Relaxed structures from a DFT study of the etch step HCl(g) → Cl (on 1 In) + H (on 1 As) (HCl splitting its H-Cl bond, starting over In and As) on bare InAs(110)

They can include metastable forms, forms that only their symmetry keeps from distorting, and reference structures, such as a clean host or a free molecule. Many lattices were held, and may come from another functional. Learned potentials proposed many of the starting structures, and made any amorphous part.

A slab (30 As, 1 Cl, 1 H and 30 In atoms), relaxed in r2SCAN+rVV10 with the first 24 atoms held:
62
Lattice="12.9027 0 0 0 12.1648 0 0 0 25" pbc="T T F"
As 2.15 1.718 6.001
As 6.451 1.719 6
As 10.752 1.718 6.001
As 2.151 7.801 6
As 6.451 7.801 6
As 10.752 7.801 6
In 0 0.429 6.724
In 4.301 0.43 6.723
In 8.601 0.43 6.723
In 0 6.512 6.723
In 4.301 6.512 6.723
In 8.602 6.512 6.723
In 2.15 3.001 8.326
In 6.451 3 8.326
In 10.753 3.001 8.326
In 2.151 9.083 8.326
In 6.451 9.083 8.326
In 10.752 9.083 8.326
As 0 4.536 8.421
As 4.301 4.535 8.42
As 8.602 4.535 8.42
As 0 10.617 8.421
As 4.301 10.618 8.421
As 8.602 10.618 8.421
As 2.146 1.518 10.54
As 6.452 1.545 10.565
As 10.737 1.541 10.566
In 0.001 6.081 10.572
In 4.306 6.096 10.557
In 8.605 6.08 10.569
As 2.149 7.639 10.569
As 6.459 7.637 10.568
As 10.756 7.637 10.57
In 4.312 12.148 10.569
In 8.589 12.142 10.578
In 12.884 12.154 10.568
In 2.168 3.012 12.722
As 0.006 4.536 12.72
As 4.306 4.541 12.672
As 8.6 4.536 12.714
As 0.006 10.63 12.726
As 4.308 10.596 12.712
As 8.58 10.592 12.725
In 6.448 3.005 12.796
In 10.753 3.01 12.789
In 2.148 9.069 12.826
In 10.751 9.086 12.815
In 6.434 9.024 12.852
In 4.379 0.41 14.392
In 8.614 0.419 14.401
In 12.859 0.447 14.418
In 8.572 6.499 14.436
In 12.889 6.518 14.425
In 4.231 6.355 14.552
As 2.192 1.688 15.034
As 6.484 1.735 15.139
As 10.739 1.752 15.143
As 2.129 7.808 15.14
As 10.729 7.796 15.137
As 6.398 7.732 15.17
H 3.032 3.388 15.981
Cl 3.75 4.403 16.591

A slab (30 As, 1 Cl, 1 H and 30 In atoms), relaxed in r2SCAN+rVV10 with the first 24 atoms held:
62
Lattice="12.9027 0 0 0 12.1648 0 0 0 25" pbc="T T F"
As 2.15 1.718 6.001
As 6.451 1.719 6
As 10.752 1.718 6.001
As 2.151 7.801 6
As 6.451 7.801 6
As 10.752 7.801 6
In 0 0.429 6.724
In 4.301 0.43 6.723
In 8.601 0.43 6.723
In 0 6.512 6.723
In 4.301 6.512 6.723
In 8.602 6.512 6.723
In 2.15 3.001 8.326
In 6.451 3 8.326
In 10.753 3.001 8.326
In 2.151 9.083 8.326
In 6.451 9.083 8.326
In 10.752 9.083 8.326
As 0 4.536 8.421
As 4.301 4.535 8.42
As 8.602 4.535 8.42
As 0 10.617 8.421
As 4.301 10.618 8.421
As 8.602 10.618 8.421
As 2.148 1.524 10.539
In 4.319 -0.001 10.557
In 12.882 0 10.555
As 10.737 1.549 10.575
As 6.455 1.56 10.581
In 4.311 6.088 10.565
In 8.595 6.051 10.585
In 12.901 6.074 10.583
As 2.15 7.631 10.565
As 6.464 7.625 10.553
As 10.74 7.61 10.553
In 8.588 12.148 10.576
In 2.202 3.119 12.646
As 0.006 10.55 12.648
As 4.325 4.628 12.726
As 4.321 10.57 12.671
As 8.576 10.589 12.707
In 6.414 3.035 12.811
In 10.752 3.017 12.801
As 8.595 4.541 12.762
As 12.9 4.56 12.763
In 6.443 8.986 12.841
In 10.728 9.047 12.792
In 2.18 9.009 12.853
In 4.57 0.296 14.406
In 12.654 0.271 14.376
In 8.583 0.397 14.398
In 8.564 6.528 14.481
In 0.021 6.561 14.472
As 2.157 1.361 14.683
In 4.266 6.256 14.832
As 10.738 7.821 15.141
As 10.707 1.732 15.165
As 6.506 1.772 15.19
As 2.159 7.833 15.183
As 6.413 7.791 15.178
H 2.179 2.316 15.852
Cl 4.122 4.502 16.502

A slab (30 As, 1 Cl, 1 H and 30 In atoms), relaxed in r2SCAN+rVV10 with the first 24 atoms held:
62
Lattice="12.9027 0 0 0 12.1648 0 0 0 25" pbc="T T F"
As 2.15 1.718 6.001
As 6.451 1.719 6
As 10.752 1.718 6.001
As 2.151 7.801 6
As 6.451 7.801 6
As 10.752 7.801 6
In 0 0.429 6.724
In 4.301 0.43 6.723
In 8.601 0.43 6.723
In 0 6.512 6.723
In 4.301 6.512 6.723
In 8.602 6.512 6.723
In 2.15 3.001 8.326
In 6.451 3 8.326
In 10.753 3.001 8.326
In 2.151 9.083 8.326
In 6.451 9.083 8.326
In 10.752 9.083 8.326
As 0 4.536 8.421
As 4.301 4.535 8.42
As 8.602 4.535 8.42
As 0 10.617 8.421
As 4.301 10.618 8.421
As 8.602 10.618 8.421
As 6.456 7.601 10.538
In 4.297 0.014 10.556
As 2.143 1.553 10.568
As 6.454 1.558 10.568
As 10.746 1.553 10.57
In 0.009 6.062 10.577
In 4.291 6.066 10.569
In 8.618 6.071 10.568
As 2.15 7.626 10.565
As 10.764 7.624 10.565
In 8.599 12.161 10.572
In 12.899 12.163 10.57
As 0.022 4.51 12.722
As 4.299 4.514 12.712
As 8.597 4.551 12.729
In 6.434 9.095 12.721
As 0.002 10.619 12.715
As 4.297 10.622 12.668
As 8.598 10.619 12.722
In 2.172 2.944 12.848
In 6.457 2.985 12.826
In 10.755 3.005 12.814
In 2.153 9.088 12.794
In 10.753 9.093 12.789
In 0.032 0.42 14.434
In 8.617 0.438 14.426
In 4.219 6.492 14.391
In 8.644 6.534 14.421
In 12.891 6.498 14.402
In 4.372 0.267 14.551
As 6.405 7.771 15.033
As 6.473 1.723 15.138
As 10.778 1.715 15.137
As 2.116 7.818 15.14
As 10.769 7.835 15.145
As 2.208 1.65 15.165
H 5.582 9.462 15.97
Cl 4.861 10.486 16.573

A slab (30 As, 1 Cl, 1 H and 30 In atoms), relaxed in r2SCAN+rVV10 with the first 24 atoms held:
62
Lattice="12.9027 0 0 0 12.1648 0 0 0 25" pbc="T T F"
As 2.15 1.718 6.001
As 6.451 1.719 6
As 10.752 1.718 6.001
As 2.151 7.801 6
As 6.451 7.801 6
As 10.752 7.801 6
In 0 0.429 6.724
In 4.301 0.43 6.723
In 8.601 0.43 6.723
In 0 6.512 6.723
In 4.301 6.512 6.723
In 8.602 6.512 6.723
In 2.15 3.001 8.326
In 6.451 3 8.326
In 10.753 3.001 8.326
In 2.151 9.083 8.326
In 6.451 9.083 8.326
In 10.752 9.083 8.326
As 0 4.536 8.421
As 4.301 4.535 8.42
As 8.602 4.535 8.42
As 0 10.617 8.421
As 4.301 10.618 8.421
As 8.602 10.618 8.421
As 2.154 1.55 10.563
As 10.756 1.541 10.56
As 6.456 1.55 10.567
In 4.303 6.075 10.571
In 8.596 6.076 10.566
In 12.896 6.073 10.569
As 2.146 7.623 10.56
As 6.449 7.633 10.568
As 10.747 7.629 10.562
In 0.007 12.158 10.567
In 4.305 12.163 10.567
In 8.602 12.157 10.569
As 0.002 4.534 12.714
As 4.3 4.541 12.727
As 8.598 4.521 12.705
As 0.008 10.613 12.712
As 4.301 10.612 12.698
As 8.603 10.611 12.712
In 2.153 2.996 12.805
In 6.442 2.991 12.815
In 10.755 2.996 12.792
In 2.157 9.076 12.793
In 6.449 9.078 12.809
In 10.759 9.083 12.796
In 8.6 0.43 14.4
In 12.901 0.433 14.402
In 4.302 6.52 14.427
In 8.609 6.502 14.391
In 12.898 6.516 14.406
In 4.273 0.368 14.461
As 2.142 1.725 15.129
As 6.438 1.693 15.134
As 10.749 1.719 15.125
As 2.146 7.809 15.135
As 6.469 7.796 15.137
As 10.748 7.803 15.129
Cl 4.408 10.779 16.88
H 5.517 11.391 17.105
